OsCoCaO6 (space group P312) by r²SCAN+U shifted to the HSE06 gap -> refractive index at 589 nm (across c) 2.98, refractive index at 589 nm (along c) 3.55